First-principles data

* amorphous SiO2 with 4.1 OH/nm², reaction [C2H3O2]* + Ru(chd)(CO)3 → [C2H3O2]Ru(chd)(CO)2* + CO (Ru(chd)(CO)3 = tricarbonyl(1,3-cyclohexadiene)ruthenium) at a full inhibitor layer of acetic acid (bound by AcOH + OH* → C2H3O2* + H2O; 3.4 per nm²), 1.45 nm² cell, gas at 10 Pa: transition-state theory on r²SCAN+rVV10 (remark: not checked against measurements; from a constrained structure, not a true saddle; one patch of a glass that a learned potential made; the slab has a lower form; with estimated vibrations) log10(ν / s⁻¹) of the reaction out of the adsorbed state at 250 °C 13.9, log k (base 10, k in s⁻¹) for the surface reaction from the adsorbed state at 250 °C -2.7
* bare Cu(111), reaction Ru(tmm)(CO)3 → Ru(CO)3* + tmm* (Ru(tmm)(CO)3 = tricarbonyl(trimethylenemethane)ruthenium) at a full inhibitor layer of 1-octanethiol (bound by OctSH → C8H17S* + ½ H2; 6.1 per nm²), less one molecule per cell,, 1.48 nm² cell, gas at 10 Pa: transition-state theory on r²SCAN+rVV10 (remark: not checked against measurements; from a constrained structure, not a true saddle; the inhibitors move aside, over an unknown barrier; with estimated vibrations) log10(ν / s⁻¹) of the reaction out of the adsorbed state at 250 °C 13.3, log k (base 10, k in s⁻¹) for the surface reaction from the adsorbed state at 250 °C -18.4
* bare Ru(0001), reaction [C5H6O2]H* + AlMe2(OiPr) → [C5H6O2]AlMe(OiPr)* + CH4 (AlMe2(OiPr) = isopropoxodimethylaluminium) at a full inhibitor layer of acetylacetone (enol) (bound by Hacac → C5H7O2* + ½ H2; 2.5 per nm²), 1.57 nm² cell, gas at 10 Pa: transition-state theory on r²SCAN+rVV10 (remark: not checked against measurements; with estimated vibrations) log10(ν / s⁻¹) of the reaction out of the adsorbed state at 250 °C 13.1, log k (base 10, k in s⁻¹) for the surface reaction from the adsorbed state at 250 °C -1.9
* bare W(110), reaction AlCl3 → AlCl2* + Cl* at a full inhibitor layer of aniline (bound by aniline → C6H6N* + ½ H2; 2.0 per nm²), less one molecule per cell,, 1.48 nm² cell, gas at 10 Pa: transition-state theory on r²SCAN+rVV10 (remark: not checked against measurements; with estimated vibrations) log10(ν / s⁻¹) of the reaction out of the adsorbed state at 250 °C 13.1, log k (base 10, k in s⁻¹) for the surface reaction from the adsorbed state at 250 °C 12.3